First-principles data

Al (Fm-3m), Ru migration by the vacancy mechanism, on Al's site, paired with a vacancy of Al
functional: PBEsol on r2SCAN geometries
remark: the same calculation in r2SCAN missed its lab check on differences between solutes
activation energy for diffusion including vacancy formation, thermal equilibrium vacancies: 2.68 eV
diffusion activation energy at constant vacancy concentration: 1.99 eV

hydroxylated (001) surface of monoclinic HfO2 with 7.6 bridging OH groups per nm², band of the bend of OH bonded to two Hf and Mo (the higher in wavenumber of 2 such; one mode per cell) at the reacting site before the step O-H* + O-MoO2Cl* → (O)2MoO2* + HCl (earlier: MoO2Cl2 binds at O-H and loses Cl as HCl), 1.1 nm² per periodic cell
functional: GGA-PBEsol
remark: not checked against measurements; rough, from few k-points
infrared intensity per cell, sum of the two in-plane polarizations: 100 km/mol

BN (F-43m), interstitial O, charge -2
functional: HSE06 (partly with r2SCAN force constants) + T-matrix
remark: not checked against measurements; the defect's scattering is probably a little low; a charged defect's resonance can depend on the cell's size
lowest-lying phonon scattering resonance frequency, phase-shift derived, sharp or broad: 10 THz

amorphous In-Ga-Zn-O (In:Ga:Zn = 1:3:2), Ga atom (bonded to 4 O; 2.39 Å from the defect) at interstitial H (charge +1; as a hydroxyl; nearest metals Ga at 2.4 Å, In at 2.5 Å, In at 2.5 Å, Zn at 2.7 Å and Ga at 2.9 Å)
functional: r²SCAN
remark: such values missed their lab check; a learned potential made the glass
⁷¹Ga QCC (C_Q): 19.2 MHz
asymmetry parameter η of the electric field gradient tensor: 0.53